Simulation summary

[1-10] Σ3 asymmetric tilt GB of face-centered cubic Au, boundary plane (77-5)/(-1 -1 11)
functional: r2SCAN
minimum Au–Au separation: 2.77 Å